DFT results

monoclinic Cu2SnTe2S (No. 9)
functional: SevenNet-0 (machine-learned potential)
polycrystalline shear modulus in the Voigt-Reuss-Hill approximation: 9.64 GPa
modulus of elasticity (Hill average): 27.11 GPa
highest phonon frequency at q = 0 for the cell used in the calculation: 269.9 cm⁻¹
excess enthalpy over a mechanical mixture of Cc Cu2SnS3 and Cc Cu2SnTe3: 17.70 meV per atom
νH: 0.406
longitudinal acoustic velocity (polycrystalline average): 3.288 km s⁻¹

rock-salt BaTe
functional: DFT-r2SCAN
polycrystalline shear modulus in the Voigt-Reuss-Hill approximation: 17.99 GPa
modulus of elasticity (Hill average): 45.14 GPa
C11: 72.84 GPa
C12: 9.58 GPa
C44: 12.10 GPa
νH: 0.255